Calculations on NNbO [Fdd2] with r2SCAN shifted to the HSE06 gap yield a real part of the refractive index for E ∥ a at 589 nm of 3.14, a b-axis refractive index at 589 nm of 3.48 and a RI at 589 nm (along c) of 3.24.
With r2SCAN shifted to the HSE06 gap, we obtain for B2O6Sr2Zn [C2/m] a lowest photon energy with direct absorption coefficient α_dir ≥ 1 μm⁻¹ of 6.66 eV, a calculated absorption onset relative to the band gap of 0.82 eV, a lowest photon energy with direct absorption coefficient α_dir ≥ 10 μm⁻¹ of 7.60 eV, a direct contribution to the absorption coefficient at 589 nm of 0.00 per μm and an ideal solar cell efficiency η (thickness L = 0.5 μm, direct absorption) of 0.0 %.
With r²SCAN, we obtain for BaSiF6 [R-3m] a density-of-states mass of conduction electrons of 0.50 m_0, a conduction-band effective DOS at 300 K of 9e+18 per cm³, a splitting between the lowest and second-lowest conduction bands of 1.25 eV, a hole effective mass of 3.5 m_0, a hole density-of-states effective mass of 3.8 m_0 and an effective density of states in the valence band at 300 K of 1.8e+20 per cm³.
Calculations on Ca2OTe [P4/nmm] with r²SCAN yield an incompressibility of 57 GPa.
Calculations on KZnPd2F8 [P-1] with r²SCAN yield an energy above the hull (EAH) of 92 meV per atom, a cohesion energy of 3.42 eV/atom and a D_calc of 4.43 g/cm3.
With r²SCAN, we obtain for As4Ca3Cu2Zn2 [P-3m1] an electric field gradient Vzz at Cu of 9.62 ×10²¹ V/m², an EFG asymmetry (Cu) of 0.00, an absolute value of the nuclear quadrupole coupling constant of copper of 51.2 MHz, a max. NQR freq. (Cu) of 25.6 MHz, an electric field gradient Vzz at Zn of 0.92 ×10²¹ V/m² and an EFG asymmetry (Zn) of 0.00.
Calculations on Gd2LiO6Rh [P2_1/c] with r²SCAN yield an average QTAIM charge of Li of 0.90 e, an average QTAIM charge of Gd of 2.18 e, an average QTAIM charge of Rh of 1.75 e and an average QTAIM charge of O of -1.17 e.
Calculations on BiF5Ni [C2/c] with r2SCAN+U yield a density-of-states mass of conduction electrons of 6.5 m_0, a conduction-band effective DOS at 300 K of 4.2e+20 per cm³, a gap to the next-higher conduction band in the same spin channel of 0.27 eV, a hole effective mass of 2.7 m_0, a hole density-of-states effective mass of 3.7 m_0 and an effective density of states in the valence band at 300 K of 1.8e+20 per cm³.